DFT results

1. Ag6InSb (P4/mmm), neutral In interstitial, 32-atom cell: r²SCAN largest displacement of a host atom 0.604 Å
2. Ca$_{2}$NbN$_{3}$ (Cmc2$_{1}$, #36), neutral H in an interstitial position, 36-atom cell: r²SCAN largest displacement of a host atom 0.268 Å
3. AgTaCl$_{6}$ (R$\bar{3}$, #148), neutral interstitial Cl, 32-atom cell: r²SCAN largest displacement of a host atom 1.224 Å
4. Ta$_{5}$Pd (P4/mmm, #123), neutral He in an interstitial position, 24-atom cell: r²SCAN largest displacement of a host atom 0.311 Å
5. ZrS$_{2}$I$_{2}$ (P$\bar{1}$, #2), neutral S vacancy (site 1 of 2), 30-atom cell: r²SCAN+D3(BJ) largest displacement of a host atom 1.056 Å
6. BaPd$_{2}$Al$_{5}$ (Immm, #71), neutral H in an interstitial position, 32-atom cell: r²SCAN largest displacement of a host atom 0.301 Å
7. MgZnGe$_{3}$O$_{8}$ (Cm, #8), neutral H in an interstitial position, 26-atom cell: r²SCAN largest displacement of a host atom 0.224 Å
8. Nb$_{5}$Mo$_{4}$Al (P4/mmm, #123), neutral C in an interstitial position, 40-atom cell: r²SCAN largest displacement of a host atom 0.444 Å